First-principles data

crystal & space group & system & theory & remark & result \\
\hline
intermetallic HfTi$_5$W$_2$Zn$_4$ & I4/mmm, No. 139 & - & HSEsol & - & electronic density of states near the Fermi level (within about 0.4 eV) 0.602 states/eV per atom \\
barium lutetium oxide (Ba$_3$Lu$_2$O$_7$) & I4/mmm, No. 139 & under 6 GPa pressure & HSE06 & - & electronic density of states near the Fermi level (within about 0.4 eV) 0.560 states/eV per atom \\
LuSc5N6 & P-3m1 & - & optB88-vdW & - & electronic density of states near the Fermi level (within about 0.4 eV) 0.037 states/eV per atom \\
Y3LuAl4 & Im-3m & - & LDA & - & electronic density of states near the Fermi level (within about 0.4 eV) 0.414 states/eV per atom; ΔE$_{mix}$ vs. Pm$\bar{3}$m YAl and Pm$\bar{3}$m LuAl 5.935 meV atom⁻¹ \\
In$_2$PSb & C2/m, No. 12 & - & HSE06 & - & electronic density of states near the Fermi level (within about 0.4 eV) 0.375 states/eV per atom \\
platinum nickel telluride (PtNiTe$_4$) & P2/m, No. 10 & - & HSE06+D3(BJ) & - & electronic density of states near the Fermi level (within about 0.4 eV) 0.366 states/eV per atom \\
intermetallic Mg$_2$AgZn$_2$Hg & C2/m, No. 12 & - & r2SCAN & - & electronic density of states near the Fermi level (within about 0.4 eV) 0.255 states/eV per atom; Γ-point frequency of the computational cell's topmost phonon branch 252.8 cm⁻¹ \\
Cu$_3$SbTeS$_3$ & R3m, No. 160 & - & HSE06 & - & electronic density of states near the Fermi level (within about 0.4 eV) 0.156 states/eV per atom; ΔE$_{mix}$ vs. P$\bar{4}$3m Cu$_3$SbS$_4$ and P$\bar{4}$3m Cu$_3$SbTe$_4$ 36.75 meV atom⁻¹ \\
Mg2CdZn3Te6 & P3m1 & - & r2SCAN+rVV10 & - & electronic density of states near the Fermi level (within about 0.4 eV) 0.331 states/eV per atom \\
Mo3Pt & P2/m & - & BEEF-vdW & - & electronic density of states near the Fermi level (within about 0.4 eV) 0.890 states/eV per atom \\
intermetallic TaPd$_2$ & Cmcm, No. 63 & - & PBEsol & - & electronic density of states near the Fermi level (within about 0.4 eV) 0.574 states/eV per atom; Voigt–Reuss–Hill shear modulus 59.42 GPa; E$_{VRH}$ 163.8 GPa; Γ-point frequency of the computational cell's topmost phonon branch 218.2 cm⁻¹; VRH Poisson's ratio 0.379; speed of sound (longitudinal, polycrystalline) 4.652 km/s \\
Sn$_4$As$_7$N & R3, No. 146 & - & r2SCAN+rVV10 & - & electronic density of states near the Fermi level (within about 0.4 eV) 0.287 states/eV per atom \\
Ti3MnAu8 & Immm & - & PBEsol & doubtful: it relaxed to a cell whose proportions differ from the given one's by over 8% & electronic density of states near the Fermi level (within about 0.4 eV) 0.539 states/eV per atom; spin polarization near the Fermi level 5.34 %; Voigt–Reuss–Hill shear modulus 49.85 GPa; E$_{VRH}$ 136.2 GPa; Γ-point frequency of the computational cell's topmost phonon branch 247.4 cm⁻¹; maximum spin magnetic moment on a single atom 4.072 μ_B \\
intermetallic HfRh & P2$_1$/m, No. 11 & - & HSE06 & doubtful & electronic density of states near the Fermi level (within about 0.4 eV) 0.472 states/eV per atom; Γ-point frequency of the computational cell's topmost phonon branch 196.9 cm⁻¹ \\
zirconium scandium carbide (Zr$_5$ScC$_3$) & Cm, No. 8 & - & PBEsol & - & electronic density of states near the Fermi level (within about 0.4 eV) 0.571 states/eV per atom; Voigt–Reuss–Hill shear modulus 72.98 GPa; E$_{VRH}$ 182.2 GPa; Γ-point frequency of the computational cell's topmost phonon branch 585.2 cm⁻¹; ΔE$_{mix}$ vs. R$\bar{3}$m Sc$_2$C and R$\bar{3}$m Zr$_2$C -7.222 meV atom⁻¹; VRH Poisson's ratio 0.248 \\
zirconium titanium nitride (ZrTi$_2$N) & C2/m, No. 12 & - & LDA & - & electronic density of states near the Fermi level (within about 0.4 eV) 0.632 states/eV per atom \\
intermetallic NbAg$_3$Au & Cm, No. 8 & - & PBEsol & - & electronic density of states near the Fermi level (within about 0.4 eV) 0.787 states/eV per atom; Voigt–Reuss–Hill shear modulus 38.83 GPa; E$_{VRH}$ 107.4 GPa; Γ-point frequency of the computational cell's topmost phonon branch 188.1 cm⁻¹; ΔE$_{mix}$ vs. I4/m NbAu$_4$ and I4/m NbAg$_4$ -34.13 meV atom⁻¹; VRH Poisson's ratio 0.383 \\
intermetallic MnVCo$_6$Ga$_4$ & C2/m, No. 12 & - & optB86b-vdW & - & electronic density of states near the Fermi level (within about 0.4 eV) 0.654 states/eV per atom; spin polarization near the Fermi level 29.06 %; maximum spin magnetic moment on a single atom 2.899 μ_B \\
In$_2$B$_5$N$_4$As$_3$ & Cm, No. 8 & - & AM05 & - & electronic density of states near the Fermi level (within about 0.4 eV) 0.184 states/eV per atom \\
Sr4Au4In3Ag & P1 & - & LDA & - & electronic density of states near the Fermi level (within about 0.4 eV) 0.520 states/eV per atom \\
B2 CoGa & Pm$\bar{3}$m, No. 221 & - & r2SCAN+rVV10 & - & electronic density of states near the Fermi level (within about 0.4 eV) 0.565 states/eV per atom \\
ReMo3Se8 & P-6m2 & - & GFN1-xTB (tight binding) & doubtful: it relaxed to a cell whose proportions differ from the given one's by over 8% & electronic density of states near the Fermi level (within about 0.4 eV) 0.319 states/eV per atom \\
intermetallic Nb$_2$Ga$_3$Pd$_3$ & C222, No. 21 & - & LDA & - & electronic density of states near the Fermi level (within about 0.4 eV) 0.764 states/eV per atom \\
intermetallic ZrTi & P$\bar{6}$m2, No. 187 & periodic 1/1 multilayer & rev-vdW-DF2 & - & electronic density of states near the Fermi level (within about 0.4 eV) 1.291 states/eV per atom \\